DFT results

Compound, Space group, Functional, Result
monoclinic Li₂NiMnTi₂O₈, "C2/m, No. 12", r2SCAN+U, ρ 4.07 g/cm^3; energy above the convex hull of competing phases 30 meV/atom
monoclinic K₃ThF₇, "Cm, No. 8", HSE06, computed direct gap E_g^dir 8.22 eV